vdW-DF2 gives Ca4Nb4SnGe3 (Amm2) (remark: doubtful: it includes the strain energy of another functional's geometry) an excess enthalpy over a mechanical mixture of I4/mmm CaNbGe and I4/mmm CaNbSn of 10.07 meV/atom.